Computed values

We ran HSE06 on In2Al10AsP7Sb4 (space group Cm, no. 8) and found that its computed smallest direct gap is 0.768 eV.